Computed values

Formula, Case, Method, Remark, Result
pseudomorphic V/Ir(111), -, rev-vdW-DF2, the same calculation in r2SCAN+rVV10 missed its lab check on wetting; the program warned about an electronic state, "cohesive energy per atom of the first monolayer on the substrate, including film–substrate bonding, vs. free atoms (positive = bound) 5.78 eV"
adsorbate-free Cu(111) surface, "ordered monolayer of the phosphonic acid C6H7O3P (R-PO(OH)2 → RPO3H* + ½ H2, R = phenyl), molecular coverage 4.55 nm⁻², 2 per periodic cell", r2SCAN+rVV10 on rev-vdW-DF2 geometries, not checked against measurements, reaction energy per molecule relative to the uncoated surface and gas-phase molecules (negative = favorable) -1.99 eV; surface work function prior to functionalisation 4.96 eV
hydroxylated monoclinic ZrO2(-111) with 4.5 bridging OH nm⁻², "reaction O-H* + Zr(NMe2)4 → O-Zr(NMe2)3* + HNMe2 (Zr(NMe2)4 = tetrakis(dimethylamido)zirconium) at a full inhibitor layer of bis(dimethylamino)dimethylsilane (bound by SiMe2(NMe2)2 + H* → SiC4H12N* + C2H7N; 2.3 per nm²), less one molecule per cell,, lateral cell area 1.33 nm², under 10 Pa of gas", transition-state theory on optB88-vdW//r2SCAN+rVV10, not checked against measurements; with estimated vibrations, "log10(r_net / s⁻¹) per site at 150 °C, competing reactions neglected 4.2; log10(r_net / s⁻¹) per site at 250 °C, competing reactions neglected 4.1; log10(r_net / s⁻¹) per site at 350 °C, competing reactions neglected 3.6"
electron-impact cracking of BH2Br gas to BHBr⁺ + H + 2e⁻, -, ωB97M-V//ωB97X-D3(BJ), not checked against measurements, thermochemical threshold Eth(0 K) 11.83 eV
reaction MoCp(NH)* → MoCpN* + H* on Mo/N-terminated β-Mo2N(001), -, harmonic transition-state theory on optB88-vdW//rev-vdW-DF2, the same calculation in rev-vdW-DF2 missed its lab check on barriers, "log10 of the forward rate coefficient in s⁻¹ at 200 °C 1.5; log10 of the forward rate coefficient in s⁻¹ at 300 °C 3.6; log10 of the forward rate coefficient in s⁻¹ at 400 °C 5.1; log10 of the reverse rate coefficient in s⁻¹ per surface site at 300 °C, for unit coverages of the reacting species 6.0"
an adatom of Ti on free-standing monolayer 2H-WSe2, -, r2SCAN+rVV10, such values missed their lab check, (+2/+1) CTL above the VBM -0.22 eV; (+2/+1) CTL below the CBM 1.93 eV; ε(+2/+1) vs. vacuum -5.57 eV
HfO2 glass, "reaction Hf-O + H2 → Hf-H + H-O of one molecule with one Hf-O bond, for one 1.91 Å Hf–O bond selected for low product energy, attacked Hf coordinated by 6 O, leaving O by 2 Hf, Hf–O–Hf angle 140°", transition-state theory on r2SCAN+rVV10, "not checked against measurements; a learned potential made the glass; other bonds change too; includes the molecule's move from another atom, where it may react more easily; the attacked bond doesn't fully break; no tunnelling or back reaction", "log10 of the frequency factor in s⁻¹ at 25 °C, zero-point term included 14.0; log10 of the frequency factor in s⁻¹ at 400 °C, zero-point term included 13.3; log10 of the frequency factor in s⁻¹ at 900 °C, zero-point term included 13.1"
the reaction SiFI3* → SiFI2* + I* on Si-terminated TaSi2(10-12), -, rev-vdW-DF2, -, "transition-state Si–I bond length for the bond being broken 2.68 Å; TS imaginary mode frequency with a frozen slab (absolute value) 24 cm^-1; Bader charge on the adsorbate in the transition state (net) -0.21 e; ZPE correction to Ea,fwd -0.02 eV"
Ni(cyclo[CCHCHCHCH])(NO) adsorbed on Al/Ni-terminated NiAl(110), -, rev-vdW-DF2, -, Bader charge on the adsorbate (net) -2.33 e; ΔΦ upon adsorption (1 adsorbate per 0.94 nm²) -0.43 eV; highest harmonic wavenumber of the adsorbate 3146 cm^-1
SiClOH(ads) on Mo5Si3(110) with Si termination, -, RPBE//rev-vdW-DF2, the same calculation in rev-vdW-DF2 missed its lab check, "energy of formation from H2O(g), SiH4(g), HCl(g) and H2(g) -1.84 eV"
second saddle point on the path by which HF and H3O⁺ together cleave the In–N bond of the InN model compound In(OH)F(H2O)-NHIn(OH)2(H2O) in water, "3 further explicit waters, etchant at 1 mol/L, its parts already together, a path on which the metal first binds the new group; at this point: In-N breaks and H transfer", B3LYP-D4/C-PCM, -, r(In–N_leaving) 3.014 Å; imaginary frequency magnitude 159 cm^-1
isolated neutral Ti–Pd atom pair, "lowest state found, impact parameter b = 0, vs. Ecm", scalar-relativistic r2SCAN, not checked against measurements; r2SCAN's free Ti atom has a configuration that isn't the lowest in CCSD(T), r_min at 1 eV 1.658 Å; r_min at 3 eV 1.586 Å; r_min at 10 eV 1.443 Å; r_min at 30 eV 1.260 Å; r_min at 100 eV 1.022 Å; r_min at 300 eV 0.806 Å
"polar orthorhombic (Pca21) Hf0.5Zr0.5O2 with Al on 12.5% of the cation sites, Ti on 6.25% of the cation sites and compensating vacancies on 3.12% of the O sites", "stress-free, one quasi-random Hf13Zr13Al4Ti2O62 cell", DFT-r2SCAN, not checked against measurements; a more distorted form of the stress-free polar phase is lower, lattice constant a 5.285 Å; unit-cell dimension along the b axis 4.980 Å; unit-cell edge c 5.085 Å
InGaZnO4 in the amorphous phase, "O atom (bonded to 1 In and 2 Ga; 2.91 Å from the defect) at interstitial H (charge -1; as H on metal; nearest metals Ga at 1.7 Å, Zn at 1.7 Å, Ga at 3.0 Å, In at 3.3 Å and Ga at 3.4 Å)", DFT-r2SCAN, "not checked against measurements; a learned potential made the glass; the structure isn't a minimum in HSE06; usually not the lowest form at this charge; without the cell's charged background, about 0.2 eV higher per unit of positive charge; with the core hole its sign may differ", initial-state O 1s core-level binding energy shift relative to the O average in the defect-free film 0.23 eV; initial-state oxygen 1s core-electron binding energy minus that of the same atom without the defect 0.17 eV
gas-phase reaction GaMe2(nBu) → GaMe2 + nBu, -, a collision-limit estimate on r2SCAN-D4//PBE0-D3(BJ), not checked against measurements, log10 of the upper-bound first-order rate constant (s⁻¹) in the high-pressure limit at 200 °C -10.3; log10 of the upper-bound first-order rate constant (s⁻¹) in the high-pressure limit at 300 °C -5.0; log10 of the upper-bound first-order rate constant (s⁻¹) in the high-pressure limit at 400 °C -1.2
β-Si3N4(0001) with 6.0 OH and 6.0 NH per nm², "reaction AcOH → OAc* + H* (by O-H scission, opening one of the surface's Si-N bonds; AcOH = acetic acid), 1.50 nm² cell, gas at 10 Pa", transition-state theory on r2SCAN+rVV10, this method missed its lab check on sticking probabilities; a higher saddle may lie on the way; a lower path may exist; the slab has a lower form; with estimated vibrations, "log10(ν / s⁻¹) of the reaction out of the adsorbed state at 250 °C 11.5; log10 of the surface reaction rate constant relative to the adsorbed state, k in s⁻¹, T = 250 °C -5.7"
bare Ru(0001), "reaction Ru(PhEt)(Et-chd) → Ru(PhEt)* + Et-chd* (Ru(PhEt)(Et-chd) = (1-ethyl-1,4-cyclohexadiene)(ethylbenzene)ruthenium) at a full inhibitor layer of acetylacetone (enol) (bound by Hacac → C5H7O2* + ½ H2; 2.5 per nm²), 1.57 nm² cell, gas at 10 Pa", transition-state theory on rev-vdW-DF2//r2SCAN+rVV10, "not checked against measurements; from a constrained structure, not a true saddle; the inhibitors move aside, over an unknown barrier; with estimated vibrations", "log10 of the surface reaction rate constant relative to the adsorbed state, k in s⁻¹, T = 250 °C -22.9"
H2S on the hydroxylated (001) facet of anatase-phase TiO2 carrying 4.7 terminal OH groups per nm², "adsorbed without dissociation, 0.78/nm²", r2SCAN+rVV10, the real surface's reconstruction is left out, surface distortion energy 0.04 eV; energy cost of distorting the adsorbate from its free geometry to its adsorbed geometry 0.00 eV; interaction energy of the deformed adsorbate and surface -0.49 eV; nonlocal dispersion component of E_ads -0.12 eV; change in zero-point energy upon adsorption 0.06 eV; highest harmonic vibrational frequency of the adsorbate 2684 cm^-1
corundum (Al2O3), "C-N pair (C_{O}–N_{O}), charge state +2, total spin 1/2, approximate point group C1", DD-PBE0 on HSE06 geometries, -, net unpaired spin on all aluminum atoms combined 0.14 electrons; net unpaired spin on all carbon atoms combined 0.55 electrons; net unpaired spin on all nitrogen atoms combined 0.14 electrons; net unpaired spin on all oxygen atoms combined 0.17 electrons
a-In–Ga–Zn–O with cation ratio In:Ga:Zn = 2:2:1, "O atom (bonded to 2 Ga and 1 Zn at 1.87 to 2.10 Å), defect-free, melt-quenched sample 2", HSE06 on r2SCAN geometries, such values missed their lab check; a learned potential made the glass, ¹⁷O NMR quadrupolar coupling parameter C_Q 5.20 MHz
"Cu_6 cluster on α-cristobalite SiO2(101) (2.4 OSiMe3/nm², 2.4 OH/nm²)", "lowest-energy structure found, unreacted with the surface", r2SCAN+rVV10, this method missed its lab check; an atom lies within the surface; may include a change of the surface itself; includes the cost of raising sunken adatoms to the surface, energy gain per atom on clustering of isolated adatoms (positive if clustering is favourable) 1.70 eV; detachment energy of one atom to an isolated adatom 2.51 eV
AlH(N(CH3)2)2 adsorbed on Al-terminated Al3Ta(110), -, detailed balance with unit sticking on optB88-vdW//rev-vdW-DF2, the same calculation in rev-vdW-DF2 missed its lab check on binding energies, log10 of the rate constant for desorption in s⁻¹ at 200 °C -11.5; log10 of the rate constant for desorption in s⁻¹ at 300 °C -6.0; log10 of the rate constant for desorption in s⁻¹ at 400 °C -2.3
clean TiN(100) surface, "SiH2I2 adsorbed on a full inhibitor layer of butanethiol (bound by BuSH → C4H9S* + ½ H2; 5.6 per nm²), less one molecule per cell,, lateral cell area 1.78 nm², under 10 Pa of gas", transition-state theory on optB88-vdW//r2SCAN+rVV10, not checked against measurements; the reference layer relaxed to a lower form; with estimated vibrations, "log10(equilibrium coverage) of the molecularly adsorbed species at 400 °C, as a fraction of sites and with reactions neglected -9.7"
gaseous Hf(NMe2)4, name: tetrakis(dimethylamido)hafnium (TDMAH), PBE0-D3(BJ)//ωB97X-D3(BJ), not checked against measurements, vertical ionization potential 7.06 eV; adiabatic ionization energy 6.75 eV
gas-phase reaction Ta(NMe2)5 + NH3 → Ta(NH2)(NMe2)4 + HNMe2, -, transition-state theory on ωB97M(2)//PBE0-D3(BJ), not checked against measurements; the barrier from the reactants' complex may be much higher, log10 of the reaction frequency per molecule (s⁻¹) in 100 Pa of co-reactant at 200 °C -0.7; log10 of the reaction frequency per molecule (s⁻¹) in 100 Pa of co-reactant at 300 °C -0.3; log10 of the reaction frequency per molecule (s⁻¹) in 100 Pa of co-reactant at 400 °C 0.0
"monolayer MoS2, after adsorbing 2.9 F per nm²", "removal of one surface atom as SF4(g), 1.40 nm² cell", RPBE//r2SCAN+rVV10, "not checked against measurements; a rebuilt layer, which a real surface needn't reach; an upper bound; its electronic state is in doubt", "ΔE_rem (minimum over sites found, any ligands supplied by the surface) 6.70 eV"
SiH3 on clean RuAl(110), "adsorbed without dissociation, 1.00/nm²", rev-vdW-DF2, "the same calculation in r2SCAN+rVV10 missed its lab check; partly dissociated, with a bond stretched by over 18%; at best metastable, as a reacted form is lower in r2SCAN+rVV10", E_ads (negative for stable adsorption) -2.89 eV
Σ13 (111) twist grain boundary in fcc Ir, -, PBEsol + Landauer transport, the same calculation in r2SCAN missed its lab check, specific resistance 0.409 fΩ m²; average reflection probability R 43.9 %; Landauer conductance per unit cross-sectional area 1.074 ×10¹⁵ S/m²
CH3C(CH2)NCHC adsorbed on Si-terminated CoSi2(111), -, optB88-vdW//rev-vdW-DF2, the same calculation in rev-vdW-DF2 missed its lab check, "E_form (ref. CH4(g), NH3(g), H2(g)) 5.85 eV"
the gas-phase reaction Pb(OEt)2 → Pb(OH)(OEt) + C2H4, -, transition-state theory on ωB97M-V//PBE0-D3(BJ), not checked against measurements, log10(k∞/s⁻¹) at 200 °C -14.5; log10(k∞/s⁻¹) at 300 °C -9.5; log10(k∞/s⁻¹) at 400 °C -6.0
a-In–Ga–Zn–O with cation ratio In:Ga:Zn = 5:1:6, "O atom (bonded to 1 In, 1 Ga and 1 Zn; 3.81 Å from the defect) at interstitial H (charge -1; as a hydroxyl; nearest metals Zn at 2.4 Å, Zn at 2.5 Å, In at 2.7 Å, Zn at 2.9 Å and Zn at 3.3 Å)", DFT-r2SCAN, "such values missed their lab check; a learned potential made the glass; it may ionize in a larger cell; metals trap two of the electrons, and in HSE06 such forms are almost never as stable as charge +1; the sign means little, as η is near 1", ¹⁷O NMR quadrupolar coupling parameter C_Q 3.42 MHz; electric-field-gradient (EFG) asymmetry η 0.98
cleavage of the Si–Ge bond by aqueous F⁻ in the SiH(OH)2-GeH3 cluster model of SiGe, "3 added explicit waters, c(etchant) = 1 mol/L, along the associative path", ωB97M-V/SMD//B3LYP-D4, this method missed its lab check; ωB97M-V's barriers for Ge and SiGe are far above those from measured etch rates, gas-phase ΔEel part of the activation Gibbs energy at 25 °C -114.5 kJ mol⁻¹; continuum solvation correction ΔΔG_solv to the free-energy barrier at 25 °C 79.7 kJ mol⁻¹; ZPE contribution to ΔG‡ at 25 °C 13.9 kJ mol⁻¹; thermal enthalpy correction to ΔG‡ (excluding ZPE) at 25 °C -4.8 kJ mol⁻¹; entropy correction (-TΔS) to the Gibbs activation energy at 25 °C 65.0 kJ mol⁻¹